Simulation summary

| Formula | Space group | System | Functional | Remark | Magnetic moment per atom [μ_B/atom] |
|---|---|---|---|---|---|
| Ni₂O₇P₂(1 1 0) slab | C2/m, monoclinic | 14.9 Å thick layer | BEEF-vdW | not the ground state | 0.4 |
| UFe₄Sn₂ intermetallic | P4₂/mnm, tetragonal | (1 0 0) facet, 7.1 Å thick layer | r²SCAN | doubtful | 0.8 |
| Fe₂PtPd intermetallic | P4/mmm, tetragonal | (1 1 0) facet, 9.5 Å thick layer | HISS | doubtful: the run may have ended in a false, metastable or unconverged electronic or spin state | 1.9 |
| Ba2RuO2Se2 | C2/m | (010) surface, 6.0 Å film | HSE06 | - | 0.2 |
| scandium vanadium oxide (ScV₃O₆) | R3, rhombohedral | - | PBEsol | - | 0.6 |
| CrCo₃ intermetallic | - | (0001)-oriented slab, ca. 8 Å thick, outermost cobalt exchanged for nickel | r²SCAN | doubtful: the cells may be in different spin or electronic states, so their differences needn't come from the stated change | 0.9 |
| As₂BaMnO₈(1 0 0) slab | C2/m, monoclinic | 4.0 Å thick layer | HISS | not the ground state | 0.1 |
| barium molybdenum fluoride (BaMoF₆) | R3̄m, rhombohedral | (112̄0) facet, 3.7 Å thick layer | r²SCAN | - | 0.2 |
| RbMnVCl6 | P312 | - | r²SCAN | - | 0.8 |
| manganese rhodium gold antimonide (Mn₂RhAuSb₂) | P4̄m2, tetragonal | - | PBEsol+SOC | - | 1.3 |
| S₂Se₂V₅(0 0 1) slab | C2/m, monoclinic | 6.4 Å thick layer | r2SCAN+D3(BJ) | doubtful | 0.5 |
| sodium cobalt fluoride (NaCoF₃) | Pnma, orthorhombic | - | HSEsol | not the ground state | 0.6 |
| potassium rhodium fluoride (KRhF₆) | R3̄, rhombohedral | - | PBEsol | - | 0.2 |
| IrCo₄Ni₂ intermetallic | R3m, rhombohedral | - | r²SCAN | - | 1.4 |
| CoPt₂Ni intermetallic | R3̄m, rhombohedral | (112̄0) facet, 12.0 Å thick layer | r2SCAN+rVV10 | - | 0.9 |
| magnesium yttrium selenide (MgY₂Se₃) | - | (001)-oriented slab, ~9 Å thick, indexed on the ordered crystal's axes, outermost Y replaced by Dy | PBEsol+U | - | 1.5 |
| MnFe₂Pt intermetallic | I4/mmm, tetragonal | (1 0 0) facet, 3.6 Å thick layer | HSE06 | not the ground state | 2.9 |
| rubidium plutonium chloride (Rb₂PuCl₆) | P3̄m1, trigonal | (101̄0) facet, 6.3 Å thick layer | PBEsol | - | 0.4 |
| Ni₂Cu intermetallic | I4₁/amd, tetragonal | (0 0 1) facet, 10.5 Å thick layer | vdW-DF2 | - | 0.3 |
| Nb3CrAl2C2 | P3m1 | (11-20) surface, 7.6 Å film | PBEsol | - | 0.1 |
| uranium rhodium carbide (U₂RhC₂) | I4/mmm, tetragonal | (0 0 1) facet, 18.5 Å thick layer | optB86b-vdW | - | 0.4 |
| lithium uranium nitride (LiUN₂) | I4₁/amd, tetragonal | (0 0 1) facet, 16.5 Å thick layer | PBEsol+SOC | doubtful | 0.1 |
| Mn₃Ga₂Al₂ intermetallic | C2/m, monoclinic | (1 0 0) facet, 4.0 Å thick layer | LDA | - | 1.4 |
| Ru₂Ir₂Co₅Pt intermetallic | C2/m, monoclinic | - | TM | - | 0.8 |